Computed values

We ran WC on trigonal Sc$_{2}$Hf$_{3}$N$_{4}$ in P-3m1, no. 164 and found that its volume per atom is 12.6 A^3/atom.